First-principles data

Compound & Case & Functional & Remark & Result \\
\hline
a-In–Ga–Zn–O with cation ratio In:Ga:Zn = 4:2:3 & Zn atom (bonded to 4 O; 2.10 Å from the defect) at an O vacancy (charge +2; the missing O was bonded to 1 In, 1 Ga and 1 Zn; nearest metals Zn at 2.1 Å, Ga at 2.4 Å, In at 2.5 Å, In at 3.0 Å and Zn at 3.0 Å) & HSE06 on r²SCAN geometries & such values missed their lab check; a learned potential made the glass & electric quadrupole interaction constant C_Q(⁶⁷Zn) -24.1 MHz \\
a-InZnO (In:Zn = 1:3) & Zn atom (bonded to 4 O at 1.95 to 2.02 Å), quenched structure 3, no defects & r2SCAN & such values missed their lab check; a learned potential made the glass & electric quadrupole interaction constant C_Q(⁶⁷Zn) -13.3 MHz; quadrupolar asymmetry parameter ηQ 0.86 \\
amorphous InGaZnO4 (cooled at 3 K/ps) & Zn atom (bonded to 4 O; 3.47 Å from the defect) at an O vacancy (charge +2; the missing O was bonded to 1 In, 1 Ga and 1 Zn; nearest metals Zn at 2.3 Å, Zn at 2.8 Å, Ga at 3.0 Å, Ga at 3.0 Å and In at 3.2 Å) & HSE06 on r²SCAN geometries & such values missed their lab check; a learned potential made the glass & electric quadrupole interaction constant C_Q(⁶⁷Zn) 22.5 MHz \\
amorphous In-Ga-Zn oxide (In:Ga:Zn = 1:3:6) & Zn atom (bonded to 4 O; 2.63 Å from the defect) at interstitial H (charge -1; as H on metal; nearest metals Ga at 1.6 Å, Ga at 2.3 Å, Zn at 2.6 Å, Zn at 3.1 Å and Zn at 3.3 Å) & HSE06 on r²SCAN geometries & such values missed their lab check; a learned potential made the glass; usually not the lowest form at this charge & electric quadrupole interaction constant C_Q(⁶⁷Zn) -18.2 MHz \\
a-InZnO (In:Zn = 1:5) & Zn atom (bonded to 3 O; to 4 O without the defect; 2.62 Å from the defect) at an O vacancy (charge +2; the missing O was bonded to 4 Zn; nearest metals Zn at 2.1 Å, Zn at 2.5 Å, Zn at 2.6 Å, Zn at 2.7 Å and Zn at 3.7 Å) & LAK on r²SCAN geometries & such values missed their lab check; a learned potential made the glass; includes a lasting rearrangement of the glass & electric quadrupole interaction constant C_Q(⁶⁷Zn) 47.1 MHz \\
amorphous In-Ga-Zn oxide (In:Ga:Zn = 1:1:4) & Zn atom (bonded to 4 O; 3.68 Å from the defect) at interstitial H (charge -1; as H on metal; nearest metals Zn at 1.7 Å, In at 1.8 Å, Zn at 2.6 Å, Ga at 3.2 Å and Zn at 3.2 Å) & r2SCAN & such values missed their lab check; a learned potential made the glass; usually not the lowest form at this charge & electric quadrupole interaction constant C_Q(⁶⁷Zn) 12.4 MHz; quadrupolar asymmetry parameter ηQ 0.61 \\
a-GaZnO (Ga:Zn = 5:1) & Zn atom (bonded to 4 O; 2.94 Å from the defect) at interstitial H (charge -1; as H on metal; nearest metals Ga at 1.7 Å, Ga at 2.0 Å, Ga at 2.5 Å, Zn at 2.9 Å and Ga at 3.1 Å) & r2SCAN & such values missed their lab check; a learned potential made the glass; usually not the lowest form at this charge & electric quadrupole interaction constant C_Q(⁶⁷Zn) -23.7 MHz; quadrupolar asymmetry parameter ηQ 0.85 \\
amorphous Ga-Zn oxide (Ga:Zn = 2:1) & Zn atom (bonded to 3 O; to 4 O without the defect; 2.25 Å from the defect) at an O vacancy (charge 0; the missing O was bonded to 2 Ga and 1 Zn; nearest metals Ga at 1.5 Å, Ga at 1.7 Å, Zn at 2.2 Å, Ga at 3.2 Å and Ga at 3.3 Å) & r2SCAN & such values missed their lab check; a learned potential made the glass & electric quadrupole interaction constant C_Q(⁶⁷Zn) 45.4 MHz; quadrupolar asymmetry parameter ηQ 0.07 \\
a-InZnO (In:Zn = 1:2) & Zn atom (bonded to 5 O; 3.01 Å from the defect) at an O vacancy (charge +2; the missing O was bonded to 4 In; nearest metals In at 2.1 Å, In at 2.2 Å, In at 2.4 Å, In at 2.8 Å and Zn at 3.0 Å) & HSE06 on r²SCAN geometries & such values missed their lab check; a learned potential made the glass; includes a lasting rearrangement of the glass; the sign means little, as η is near 1 & electric quadrupole interaction constant C_Q(⁶⁷Zn) -23.9 MHz \\
amorphous In-Ga-Zn oxide (In:Ga:Zn = 3:1:1) & Zn atom (bonded to 4 O; 2.71 Å from the defect) at an O vacancy (charge +2; the missing O was bonded to 2 In and 2 Zn; nearest metals Zn at 2.2 Å, In at 2.4 Å, In at 2.5 Å, Zn at 2.7 Å and Ga at 3.4 Å) & LAK on r²SCAN geometries & such values missed their lab check; a learned potential made the glass & electric quadrupole interaction constant C_Q(⁶⁷Zn) 27.7 MHz \\
a-In–Ga–Zn–O with cation ratio In:Ga:Zn = 2:1:2 & Zn atom (bonded to 4 O; 3.72 Å from the defect) at an O vacancy (charge +2; the missing O was bonded to 3 In; nearest metals In at 2.2 Å, In at 2.9 Å, In at 3.0 Å, Zn at 3.1 Å and Ga at 3.6 Å) & HSE06 on r²SCAN geometries & such values missed their lab check; a learned potential made the glass & electric quadrupole interaction constant C_Q(⁶⁷Zn) -32.8 MHz \\
a-GaZnO (Ga:Zn = 1:5) & Zn atom (bonded to 4 O; 3.85 Å from the defect) at an O vacancy holding one H (charge -1; as H on metal; the missing O was bonded to 4 Zn; nearest metals Zn at 1.4 Å, Zn at 1.6 Å, Zn at 1.8 Å, Zn at 2.2 Å and Zn at 3.6 Å) & HSE06 on r²SCAN geometries & such values missed their lab check; a learned potential made the glass; metals trap two of the electrons, and in HSE06 such forms are almost never as stable as charge +1; the sign means little, as η is near 1 & electric quadrupole interaction constant C_Q(⁶⁷Zn) -35.8 MHz \\
amorphous In-Ga-Zn oxide (In:Ga:Zn = 3:1:2) & Zn atom (bonded to 4 O at 1.92 to 2.03 Å), defect-free, quenched sample 7 & r²SCAN with semicore states & such values missed their lab check; a learned potential made the glass & electric quadrupole interaction constant C_Q(⁶⁷Zn) 19.9 MHz \\
amorphous In-Ga-Zn oxide (In:Ga:Zn = 2:2:1) & Zn atom (bonded to 4 O at 1.93 to 2.00 Å), defect-free, quenched sample 3 & LAK on r²SCAN geometries & such values missed their lab check; a learned potential made the glass & electric quadrupole interaction constant C_Q(⁶⁷Zn) 15.3 MHz \\
amorphous In-Ga-Zn oxide (In:Ga:Zn = 1:2:1) & Zn atom (bonded to 4 O; 3.81 Å from the defect) at an O vacancy holding one H (charge -1; as H on metal; the missing O was bonded to 1 In, 1 Ga and 1 Zn; nearest metals Ga at 1.7 Å, In at 2.1 Å, Zn at 2.5 Å, Ga at 2.9 Å and Ga at 3.1 Å) & LAK on r²SCAN geometries & such values missed their lab check; a learned potential made the glass; it may ionize in a larger cell; metals trap two of the electrons, and in HSE06 such forms are almost never as stable as charge +1 & electric quadrupole interaction constant C_Q(⁶⁷Zn) 17.4 MHz \\
amorphous In-Ga-Zn oxide (In:Ga:Zn = 1:1:2) & Zn atom (bonded to 5 O; 3.35 Å from the defect) at an O vacancy holding one H (charge +1; as H on metal; the missing O was bonded to 2 Ga and 1 Zn; nearest metals Ga at 1.8 Å, Ga at 2.1 Å, Ga at 3.2 Å, Zn at 3.4 Å and Zn at 3.4 Å) & HSE06 on r²SCAN geometries & such values missed their lab check; a learned potential made the glass; includes a lasting rearrangement of the glass & electric quadrupole interaction constant C_Q(⁶⁷Zn) -22.5 MHz \\